Simulation summary

With PBE, unrelaxed, we obtain for MnMoN (space group I4₁md) an average altermagnetic spin splitting (PBE) of 0.135 eV, a maximum altermagnetic spin splitting (PBE) of 0.88 eV, a PBE current spin polarization along the optimal direction of 13 % and a maximum local magnetic moment (PBE) of 2.71 μB.
Calculations on monoclinic Rb₂KLuF₆ with HSE06 yield a formation energy of -3.43 eV/atom.
Calculations on KCuCl₃ (space group C2/m) with r²SCAN+rVV10 yield a theoretical energy gap of 0.79 eV.
Calculations on BaLaInO₄ (space group P2₁) with r2SCAN yield a formation energy of -2.79 eV/atom.
Calculations on CdMnO₂ (space group R3̄m) with r²SCAN+U yield a formation energy of -1.64 eV/atom.
Calculations on SiH₂F₂ (space group Fmm2) with r²SCAN+D4 yield a mass density of 1.75 g/cm3 and an energy relative to competing phases of 21 meV atom⁻¹.
Calculations on KBaNbO4 (space group P-1) with HSE06 yield a theoretical direct band gap of 5.94 eV.
Calculations on V2BeP (space group P21/m) with r2SCAN yield a magnetic moment per atom of 0.00 μB per atom.
Calculations on SrCaMnO₄ (space group I4mm) with r²SCAN+U yield a magnetic moment per atom of 0.00 μB per atom.
With r²SCAN+U, we obtain for Co₄O₅ (space group C2/m) a maximum on-site magnetic moment of 2.70 μB and a magnetisation μ0M of 0.00 T.
Calculations on Cs₂CuFeCl₆ (space group Imm2) with r2SCAN yield a formation energy of -1.53 eV/atom.
Calculations on Sc₃Ni₂Si (space group Cmcm) with r2SCAN yield a magnetic moment per atom of 0.00 μB per atom.